Cu2BeGeTe4 (space group #82), at T = 300 K by r²SCAN+rVV10 → κL 13 W m-1 K-1, isotopically pure κph 13 W m-1 K-1, lattice thermal conductivity at a grain size of 100 nm 5.0 W m-1 K-1, phonon thermal diffusivity 8.2 mm²/s, volumetric heat capacity at constant volume 1.53 MJ/(m³ K), Cv-weighted anharmonic phonon linewidth as % of frequency 0.94